DFT results

gaseous AlMe3(thf)⁺, doublet, cation of: trimethyl(tetrahydrofuran)aluminium / ωB97X-D3(BJ) / Hirshfeld charge on the Al atom: 0.55 e / least positive Hirshfeld charge on one methyl ligand: -0.12 e / most positive Hirshfeld charge on one methyl ligand: 0.23 e / Hirshfeld charge on the tetrahydrofuran ligand: 0.46 e / Hirshfeld spin population on the Al atom: 0.12 / lowest Hirshfeld spin population on one methyl ligand: 0.05
Sc-doped zinc-blende GaN (4.17% of cations replaced), zero stress, one Ga₄₆Sc₂N₄₈ special quasirandom structure (SQS) / r2SCAN+rVV10 / mean Bader charge of Ga: 1.65 e / mean Bader charge of Sc: 1.89 e / mean Bader charge of N: -1.66 e
Si(100)-(2×1) surface made up of H–Si–Si–NH₂ dimers with all NH₂ groups on one side of the row, band of the umbrella of CH3 bonded to Si (3 modes per cell) at the reacting site after the step N-H* + SiMe3(NMe2) → N-SiMe3* + HNMe2, cell area 1.2 nm² / PBEsol (remark: the product may have lower forms) / harmonic wavenumber (intensity-weighted mean): 1201 cm-1
gaseous TiOCl, name: chlorooxotitanium / ωB97M-V without VV10//ωB97X-D3(BJ) / dipole moment: 4.46 D
rocksalt-structured MgO/BeO superlattice with (001) interfaces, cation planes per layer: 1 and 1, stress: zero, space group: P21, axes: pseudocubic with a ≤ b / PBEsol (remark: the same calculation in PBEsol on the r2SCAN+rVV10 structure missed its lab check; the rock-salt cell is probably only metastable) / optical permittivity along a: 3.08 / optical permittivity along b: 3.02 / optical permittivity along c: 3.11
a-GaZnO (Ga:Zn = 1:1), O atom (bonded to 3 Ga; 2.38 Å from the defect) (the lower in coupling of 2 such) at interstitial H (charge -1; as a hydroxyl; nearest metals Ga at 2.4 Å, Zn at 2.4 Å, Ga at 2.7 Å, Ga at 2.8 Å and Ga at 2.8 Å) / r2SCAN (remark: such values missed their lab check; a learned potential made the glass; metals trap two of the electrons, and in HSE06 such forms are almost never as stable as charge +1; includes a lasting rearrangement of the glass) / quadrupole coupling C_Q of ¹⁷O: 4.74 MHz / field-gradient asymmetry η: 0.47
free-standing rutile (P42/mnm) GeO₂(110) slab with 4 cation layers, pristine surface / LDA on r2SCAN+rVV10 geometries (remark: not checked against measurements) / surface energy (mean of both faces): 1.3 J/m² / energy relative to the bulk rutile (P42/mnm) phase: 356.6 meV per cation / magnitude of the difference between its faces' vacuum levels: 0.00 eV
t-BaTiO₃(001) (space group P4mm) between Rh-terminated RhAl(001) electrodes in short circuit, 16 cation planes thick, ending in TiO2 below and BaO above, CsCl-type RhAl strained to fit the film, abrupt single-domain model, polarized toward the top interface / PBEsol with a finer k-mesh on r2SCAN+rVV10 geometries (remark: the same calculation in HSE06 missed its lab check; the electrode is strained by up to 5.7%; a band edge may be pinned at the Fermi level) / electron barrier (interface that the polarization points away from): 0.26 eV / electron barrier (interface that the polarization points toward): 0.43 eV / hole barrier (interface that the polarization points away from): 1.57 eV / hole barrier (interface that the polarization points toward): 1.39 eV
indium monophosphide (InP), point defect Cuᵢ / DD-RSH-CAM (remark: a lower state may be missing; this method missed its lab check) / highest stable charge: 1 e / lowest stable charge: 0.00 e
Y-substituted perovskite SrHfO₃ (1 Y_Hf + 1 H_i per 8 f.u.), stress-free P1 cell, most stable ordering found, pseudocubic frame with a ≤ b ≤ c / PBEsol (remark: not checked against measurements) / lattice constant a: 4.068 Å / lattice constant b: 4.092 Å / lattice constant c: 4.131 Å / volume per formula unit: 68.77 Å³ / mean bond angle at the anions that join octahedra: 154.4 degrees / largest deviation of a cell angle from 90°: 0.5 degrees
a free-standing (110) film of 2 cation layers cut from tetragonal (P42/nmc) ZrO2, indexed on a 3.6 × 3.6 × 5.2 Å cell, with 2 H2O taken up on each face per 26 Å² cell / r2SCAN+rVV10 (remark: not checked against measurements) / mean bond length in cation layer 1 (counted from the surface, mean of both faces): 2.180 Å
bare amorphous InGaZnO4, surface Zn atom (bonded to 3 O, and to N of the adsorbate; 1.1 Å below the adsorbate-free surface's top heavy atom) beside reacted ZrCp(NMe2)3 (split into C9H17N2Zr (on O and Zn) and C2H6N (on Ga)), coverage 0.86 per nm² / HSE06 ΔSCF on r2SCAN+rVV10 geometries (remark: its lab check passed, but had no case like this; one small patch, and a learned potential made the glass; other products may be lower) / core-level Zn 2p3/2 binding-energy shift (relative to the substrate's own line): 0.34 eV
Al at the coincidence interface of Rh(111) with bcc Ta(110), substituting on the most compressed Rh site, one solute atom per 0.75 nm², matched at 6:5 surface cells, rotated by 19.5°, Ta strained by -0.4% and -2.4% / r2SCAN (remark: not checked against measurements; an idealized interface, with no sites tried inside the Ta) / segregation energy from a substitutional site in bulk Rh (negative if bound): 0.09 eV
tetragonal ZrO₂ (P42/nmc) with Ge on 6.25% of cation sites in a layer-by-layer filling of adjacent cation planes normal to the polar phase's c axis, σ = 0, Zr₃₀Ge₂O₆₄ supercell / r2SCAN+rVV10 / volume per cation site: 33.39 Å³
N(CH3)3 adsorbed on Rh(111) precovered with 11.9 AlF per nm², 1.01 nm² cell / rev-vdW-DF2 (remark: the search may have missed a lower arrangement of the layer) / net Bader charge on the adsorbate: 0.04 e / work function change on adsorption: -0.24 eV / highest harmonic wavenumber of the adsorbate: 3018 cm-1
amorphous SiO₂ with 4.1 OH per 100 Å² of surface, reaction [C4H7O2]* + Mo(CO)6 → [C4H7O2]Mo(CO)5* + CO at a full inhibitor layer of butanoic acid (bound by nPrCOOH + OH* → C4H7O2* + H2O; 3.4 per nm²), less one molecule per cell,, surface cell area 1.45 nm², p = 10 Pa / transition-state theory on rev-vdW-DF2//r2SCAN+rVV10 (remark: not checked against measurements; a higher saddle may lie on the way; an unconfirmed saddle; one patch of a glass that a learned potential made; the slab has a lower form; with estimated vibrations) / log10 of the net rate per site in s⁻¹, ignoring competing reactions (150 °C): -8.1 / log10 of the net rate per site in s⁻¹, ignoring competing reactions (250 °C): -6.5 / log10 of the net rate per site in s⁻¹, ignoring competing reactions (350 °C): -5.3
beta-trisilicon tetranitride (P6₃/m), P_Si–O_N center, charge -1, spin 1/2, on the N site with 3 Si at a mean 1.73 Å, about C1 symmetry, nucleus: Si with 4 N at 1.73 to 1.75 Å, 2.88 Å from the atom with the most spin / r2SCAN on HSE06 geometries (remark: this charge is never the stable one) / net spin on the atom (in its Voronoi cell): 0.017 electrons
reaction CH₃C(CH)O* + O* → CH₃C(C)O* + OH* on the Ni(111) surface / harmonic transition-state theory on r2SCAN+rVV10//rev-vdW-DF2 (remark: the same calculation in rev-vdW-DF2 missed its lab check on barriers) / log10 of the forward rate constant in s⁻¹ (200 °C, per site at unit coverages): 0.4 / log10 of the forward rate constant in s⁻¹ (300 °C, per site at unit coverages): 2.6 / log10 of the forward rate constant in s⁻¹ (400 °C, per site at unit coverages): 4.2 / log10 of the backward rate constant in s⁻¹ (300 °C, per site at unit coverages): 3.8
dissociative attachment process e + SiHFI → I + SiHF⁻ in the gas phase / B2GP-PLYP-D3(BJ)//ωB97X-D3(BJ) (remark: not checked against measurements) / thermochemical threshold energy at 0 K: 1.27 eV
IrAl (Pm-3m), free-standing wire, 0.48 nm across and running along [100],, 4-atom Al₂Ir₂ repeat unit / RPBE on rescaled r2SCAN geometries / largest atomic magnetic moment: 0.45 μB / lowest atomic magnetic moment (negative if opposed to the largest): -0.01 μB / net sum of the atomic magnetic moments (per 4-atom cell): 0.88 μB
amorphous Ta₂O₅ with 4.7 OH per 100 Å² of surface, reaction Ru(tmm)(CO)3 → Ru(tmm)(CO)2* + CO (Ru(tmm)(CO)3 = tricarbonyl(trimethylenemethane)ruthenium) at a full inhibitor layer of butanethiol (bound by BuSH + OH* → C4H9S* + H2O; 3.1 per nm²), 1.27 nm² supercell / rev-vdW-DF2//r2SCAN+rVV10 (remark: not checked against measurements; from a constrained structure, not a true saddle; one patch of a glass that a learned potential made; the slab has a lower form) / transition-state energy (relative to the separated reactants): 1.20 eV / activation barrier (from the adsorbed state): 1.76 eV / shift of the transition-state energy by the inhibitor (inhibited less uninhibited surface, each at its best site): 0.32 eV
gas-phase dissociative electron attachment e⁻ + GaH2(NEtMe) → GaH(NEtMe) + H⁻ / B2GP-PLYP-D3(BJ)//ωB97X-D3(BJ) (remark: not checked against measurements) / thermochemical threshold energy at 0 K: 2.90 eV
clean (100) facet of the cubic polymorph of TaN (distorted structure), Mo atom (in F6Mo; bonded to 6 F, and to N and Ta of the surface) of reacted MoF6 (split into F5Mo (on N and Ta) and F (on Ta)), coverage = 0.65/nm2 / RPBE ΔSCF on r2SCAN+rVV10 geometries (remark: not checked against measurements; the thin slab distorts; the surface is metastable, as it has a lower form; the slab is probably too thin, so it may be 0.4 eV off; other products may be lower; less sure for a transition metal in a compound) / core-level Mo 3d5/2 binding-energy shift (relative to Mo bonded to 6 F in gaseous MoF6, after adding the adsorbate-free surface's work function): -10.10 eV
C (Fd-3m), N on C's site next to a vacancy of C, charge -1, spin 1, about C3v symmetry, nucleus: C with 4 C at 1.54 to 1.56 Å, 2.45 Å from the atom with the most spin, mean of 6 alike / HSE06 / principal ¹³C hyperfine value (smallest in size): 12.7 MHz / principal ¹³C hyperfine value (middle in size): 12.8 MHz / principal ¹³C hyperfine value (largest in size): 18.5 MHz / core-polarization part of the isotropic ¹³C hyperfine coupling: -1.71 MHz